{"formula": "SiMe4 adsorbed on bare TiN(100)", "case": "coverage 0.86 per nm², intact", "xc": "r2SCAN+rVV10", "remark": "this method missed its lab check", "adsorbate binding energy E_b (more negative = stronger binding) [eV]": -0.56}